Computed values

| Crystal | Symmetry | System | Functional | Remark | Result |
|---|---|---|---|---|---|
| Ti2VIr | Fm-3m | - | PBEsol+DMFT | - | largest persistent d-electron local moment in the paramagnet 1.283 Bohr magnetons; maximum instantaneous local moment of a d shell 2.236 Bohr magnetons; effective mass enhancement 2.015 |
| Fe3Pd4Co | I4/mmm | - | PBEsol+DMFT | - | largest persistent d-electron local moment in the paramagnet 2.791 Bohr magnetons; maximum instantaneous local moment of a d shell 2.932 Bohr magnetons |
| MgFeRhPt | F-43m | neutral Mg vacancy, 32-atom cell | PBEsol+DMFT | - | largest persistent d-electron local moment in the paramagnet 2.984 Bohr magnetons; maximum instantaneous local moment of a d shell 3.101 Bohr magnetons |
| PbPdO2 | Imma | neutral V_Pb, 32-atom simulation cell | PBEsol+DMFT | - | largest persistent d-electron local moment in the paramagnet 0.069 Bohr magnetons; maximum instantaneous local moment of a d shell 0.937 Bohr magnetons |
| CaRhBi (100) | Pnma | 3.6-Å-thick slab | PBEsol+DMFT | - | largest persistent d-electron local moment in the paramagnet 0.026 Bohr magnetons; maximum instantaneous local moment of a d shell 1.078 Bohr magnetons |
| TiNi7 | P-6m2 | - | PBEsol+DMFT | - | largest persistent d-electron local moment in the paramagnet 0.256 Bohr magnetons; maximum instantaneous local moment of a d shell 1.615 Bohr magnetons |
| Ti2TaNbC4 | R-3m | neutral Ti-on-Ta antisite, 32-atom cell | PBEsol+DMFT | - | largest persistent d-electron local moment in the paramagnet 0.058 Bohr magnetons; maximum instantaneous local moment of a d shell 1.648 Bohr magnetons |
| NbMoN2 | P6_3/mmc | F_N, 25% F-doped | PBEsol+DMFT | - | largest persistent d-electron local moment in the paramagnet 0.129 Bohr magnetons; maximum instantaneous local moment of a d shell 1.804 Bohr magnetons |
| CaVF4 | I4_1md | Cl_F (next to 1 Ca and 2 V), 1 out of 16 | PBEsol+DMFT | - | largest persistent d-electron local moment in the paramagnet 2.977 Bohr magnetons; maximum instantaneous local moment of a d shell 3.009 Bohr magnetons |
| K2MnSe2 | Ibam | - | PBEsol+DMFT | not the ground state | largest persistent d-electron local moment in the paramagnet 4.742 Bohr magnetons; maximum instantaneous local moment of a d shell 4.769 Bohr magnetons |
| HfCoSi | Pnma | W_Hf, 25% W-doped | PBEsol+DMFT | - | largest persistent d-electron local moment in the paramagnet 0.184 Bohr magnetons; maximum instantaneous local moment of a d shell 1.405 Bohr magnetons |
| MgNi6AsP3 | Amm2 | - | PBEsol+DMFT | - | largest persistent d-electron local moment in the paramagnet 0.057 Bohr magnetons; maximum instantaneous local moment of a d shell 1.010 Bohr magnetons; effective mass enhancement 1.237 |
| YFeF6 (100) | C2/m | 5.2-Å-thick slab | PBEsol+DMFT | - | largest persistent d-electron local moment in the paramagnet 4.802 Bohr magnetons; maximum instantaneous local moment of a d shell 4.820 Bohr magnetons |
| Mo3Co | Pm-3n | - | PBEsol+DMFT | - | largest persistent d-electron local moment in the paramagnet 0.538 Bohr magnetons; maximum instantaneous local moment of a d shell 1.768 Bohr magnetons; effective mass enhancement 1.441 |
| Fe2AgS3 | - | (001)-oriented slab, around 11 angstroms thick, outermost sulfur swapped out for selenium | PBEsol+DMFT | - | largest persistent d-electron local moment in the paramagnet 2.301 Bohr magnetons; maximum instantaneous local moment of a d shell 2.634 Bohr magnetons |
| TiSi4C5 | I-4 | neutral Si_C (next to 4 Si), 40-atom simulation cell | PBEsol+DMFT | - | largest persistent d-electron local moment in the paramagnet 0.048 Bohr magnetons; maximum instantaneous local moment of a d shell 1.412 Bohr magnetons |
| VSe2 | R3m | two-dimensional crystal, 1L | PBEsol+DMFT | - | largest persistent d-electron local moment in the paramagnet 0.612 Bohr magnetons; maximum instantaneous local moment of a d shell 1.866 Bohr magnetons; effective mass enhancement 1.668 |
| In2MnZr2S6 | C2/m | Cd_In, 1 out of 6 | PBEsol+DMFT | not the ground state | largest persistent d-electron local moment in the paramagnet 4.717 Bohr magnetons; maximum instantaneous local moment of a d shell 4.748 Bohr magnetons |
| Ti11PbAl4O2 | P4mm | middle pair | PBEsol+DMFT | - | largest persistent d-electron local moment in the paramagnet 0.277 Bohr magnetons; maximum instantaneous local moment of a d shell 1.663 Bohr magnetons |
| MgNbCo2 | Fm-3m | (110) surface, 4.2 Å film | PBEsol+DMFT | - | largest persistent d-electron local moment in the paramagnet 0.199 Bohr magnetons; maximum instantaneous local moment of a d shell 1.792 Bohr magnetons; effective mass enhancement 1.350 |
| VNi6In | P4/mmm | - | PBEsol+DMFT | - | largest persistent d-electron local moment in the paramagnet 0.130 Bohr magnetons; maximum instantaneous local moment of a d shell 1.880 Bohr magnetons; effective mass enhancement 1.391 |
| Ca2MnNi3As4 | C222 | P_As (site 1 of 3), 1 out of 12 | PBEsol+DMFT | - | largest persistent d-electron local moment in the paramagnet 3.173 Bohr magnetons; maximum instantaneous local moment of a d shell 3.400 Bohr magnetons |
| VFeMnGeN | Fmmm | - | PBEsol+DMFT | - | largest persistent d-electron local moment in the paramagnet 1.456 Bohr magnetons; maximum instantaneous local moment of a d shell 2.447 Bohr magnetons; effective mass enhancement 2.269 |
| 21R-SiC | R3m | Mn_Si (site 1 of 7), 3.57% Mn-doped | PBEsol+DMFT | - | largest persistent d-electron local moment in the paramagnet 2.971 Bohr magnetons; maximum instantaneous local moment of a d shell 3.276 Bohr magnetons |
| chalcopyrite MgSiAs2 | I-42d | Cr_Si, 1 out of 16 | PBEsol+DMFT | - | largest persistent d-electron local moment in the paramagnet 2.599 Bohr magnetons; maximum instantaneous local moment of a d shell 2.992 Bohr magnetons |
| LiNi2Si | Fm-3m | Ga_Si, 1 out of 8 | PBEsol+DMFT | - | largest persistent d-electron local moment in the paramagnet 0.083 Bohr magnetons; maximum instantaneous local moment of a d shell 0.956 Bohr magnetons |
| ilmenite-type NiTiO3 | - | potassium on the titanium site, 1 in 8 | PBEsol+DMFT | not the ground state | largest persistent d-electron local moment in the paramagnet 1.850 Bohr magnetons; maximum instantaneous local moment of a d shell 1.894 Bohr magnetons |
| Li2CrO2F | P-3m1 | Hg_Li, 1 out of 8 | PBEsol+DMFT | not the ground state | largest persistent d-electron local moment in the paramagnet 2.982 Bohr magnetons; maximum instantaneous local moment of a d shell 3.139 Bohr magnetons |
| Ca2MnIr4P3 | P-4m2 | Cu_Ir (site 2 of 3), 12.5% Cu-doped | PBEsol+DMFT | not the ground state | largest persistent d-electron local moment in the paramagnet 3.188 Bohr magnetons; maximum instantaneous local moment of a d shell 3.422 Bohr magnetons |
| CoCu7 | I4/mmm | - | PBEsol+DMFT | - | largest persistent d-electron local moment in the paramagnet 1.129 Bohr magnetons; maximum instantaneous local moment of a d shell 1.643 Bohr magnetons |
| Ca2CoC2N2 | C2/c | - | PBEsol+DMFT | - | largest persistent d-electron local moment in the paramagnet 0.114 Bohr magnetons; maximum instantaneous local moment of a d shell 1.311 Bohr magnetons |
| ZrCoNiSn | F-43m | Fe_Co, 1 out of 8 | PBEsol+DMFT | - | largest persistent d-electron local moment in the paramagnet 1.451 Bohr magnetons; maximum instantaneous local moment of a d shell 2.051 Bohr magnetons |